Calculated properties

r2SCAN predicts that Ti₃PtN₂ (P6₃/mmc) has an atomic volume of 12 Å^3/atom.
r2SCAN gives the (0 1 0) surface of AlGaTe₃ (Cc) (remark: on (010), nearest to Ga and Te) an activation barrier E_a for dissociative adsorption of H₂(g) calculated with the r2SCAN functional of 1.002 eV, an E_TS for H₂ dissociation in r2SCAN of 1.00 eV and an E_ads(dissociated H₂, adjacent fragments, r2SCAN) of 0.68 eV.
r2SCAN gives ErSbO₄ (P1̄) an atomic volume of 12 Å^3/atom.
r2SCAN predicts that BiPd₆Mn (P4/mmm) has a lowest formation energy of an A_B + B_A antisite defect pair of 0.13 eV.
r2SCAN gives LiMgF3 (R3c) a heat of formation of -3.6 eV/atom.
r2SCAN predicts that NiAs-type ZrTe has a calculated band gap of 0.0 eV.
r2SCAN+rVV10 gives In₃₂AsP₃₁ (P4̄3m) a net magnetization of 0.0 μB/atom.
r2SCAN predicts that the (0 1 0) surface of RuSe₂ (Pnnm) has a surface energy of 1.1 J m⁻².